First-principles data

- a-InGaZnO₄, O atom (bonded to 1 In, 1 Ga and 2 Zn; 3.62 Å from the defect) at an O vacancy holding one H (charge -1; as H on metal; the missing O was bonded to 1 In, 1 Ga and 2 Zn; nearest metals Ga at 1.7 Å, Zn at 2.0 Å, Zn at 2.4 Å, In at 3.1 Å and Ga at 3.2 Å): HSE06 on r2SCAN geometries (remark: such values missed their lab check; a learned potential made the glass; it may ionize in a larger cell; metals trap two of the electrons, and in HSE06 such forms are almost never as stable as charge +1) ¹⁷O quadrupolar coupling constant C_Q 2.84 MHz